Computed values

Bi2FeAlO6 (space group R3), +1.5% biaxial strain in the (0001) plane, other dimensions held | LDA | magnetic moment per atom: 0.50 μB per atom
LuMn₆Sn₄Ge₂ (space group P6/mmm, No. 191) | PBEsol | density of states within about 0.4 eV of the Fermi energy: 0.577 states/eV per atom | spin polarization near EF: -11.09 % | largest atomic spin magnetic moment: 2.168 μB
Rb₂InCuCl₆ (space group Fm-3m, No. 225), +1.2% biaxial strain parallel to (001) | r2SCAN | density: 3.604 g/cm3 | mean nearest-neighbour distance: 2.694 Å | minimum first-shell coordination distance d_min of Cu: 2.383 Å | d_max from Cu to its first coordination shell: 2.575 Å | (001) out-of-plane strain: -1.697 %
Ga₃AlIn₂N₆ (space group P31m, No. 157) | r2SCAN | atomic volume: 12.5 Å^3/atom
MoSe₂, free-standing 2D crystal | r2SCAN | IP: 5.57 eV
CaC2-I (space group I4/mmm) | PET-OMAD-S (machine-learned potential) | c11: 110.1 GPa | c12: 29.03 GPa | c13: 15.23 GPa | c33: 255.6 GPa | c44: -6.62 GPa
ordered ZnSe₀.₅Te₀.₅ (space group P-4m2, No. 115), +2% uniaxial deformation along [110], cell otherwise fixed | PBE | elastic strain energy: 2.023 meV atom⁻¹ | uniaxial normal stress (compression negative): 1.373 GPa
MgZn₂S₃ (space group Cm, No. 8), Imm2 ordering | PBE | computed energy gap: 2.61 eV